Computed values

We ran HSE06@PBE on CdHgZn2Te4 in I-4 and found that its computed E_gap is 1.35 eV.